Computed values

| Formula | Symmetry | Case | Theory | Elastic stiffness constant C33 [GPa] | Elastic stiffness constant C44 [GPa] | Poisson's ratio from the Hill-averaged bulk and shear moduli | Polycrystalline longitudinal elastic wave velocity vl [km s⁻¹] | vt (polycrystal) [km s⁻¹] | Elastic-constant Debye temperature TD [K] |
|---|---|---|---|---|---|---|---|---|---|
| K₂ZrCl₄Br₂ | I4/m | - | DFT-HSE06 | 17.87 | 5.49 | 0.268 | 2.304 | 1.298 | 135.6 |
| VRe7 | P4/mmm | on the lattice of VW7 | DFT-PBEsol | 358.9 | 138.7 | 0.332 | 4.743 | 2.379 | 319.7 |
| Ta₂PtNiCu₂Al₂ | P-4m2 | - | DFT-PBEsol | 231.8 | 75.52 | 0.391 | 4.708 | 1.996 | 278.3 |
| Hf₂ReRh | P4/mmm | - | DFT-r2SCAN | 365.4 | 77.21 | 0.306 | 4.609 | 2.435 | 314.1 |
| V₂PdNi₃ | P4/mmm | - | DFT-PBEsol | 319.6 | 121.7 | 0.342 | 6.049 | 2.962 | 434.7 |
| Cu₃GaTe₄ | I-42m | - | DFT-r2SCAN | 70.90 | 21.47 | 0.384 | 3.563 | 1.547 | 175.5 |
| Ta₂Mo₃ | I4/mmm | - | DFT-HSE06 | 443.7 | 66.34 | 0.338 | 5.338 | 2.644 | 348.4 |
| Sc₃Au₂Zn | P4/mmm | - | DFT-PBEsol | 127.4 | 60.23 | 0.324 | 4.237 | 2.161 | 272.2 |
| MgLi₂SnS₄ | I-42m | - | DFT-PBEsol | 47.91 | 20.75 | 0.329 | 4.767 | 2.408 | 288.1 |
| RuPt3Al4 | P4/mmm | - | HSE12s | 273.9 | 97.20 | 0.317 | 5.304 | 2.743 | 380.6 |
| NbCo2Al3 | P4/mmm | - | DFT-r2SCAN | 265.3 | 146.0 | 0.243 | 7.248 | 4.221 | 593.2 |
| BaSrSbBr | R3m | - | DFT-HSE06 | 27.22 | 10.93 | 0.282 | 2.889 | 1.592 | 154.2 |